Computed values

crystal & space group & theory & formation enthalpy [eV/atom] \\
\hline
SrPtSb-type BaPtAs & - & r2SCAN & -1.14 \\
trigonal rubidium hexafluorogermanate & - & PBE0 & -2.88 \\
Yb$_{2}$Al$_{3}$Sn$_{3}$ & Pmmm & r2SCAN & -0.35 \\
TiRu$_{2}$Be & Fm$\bar{3}$m & r2SCAN & -0.43 \\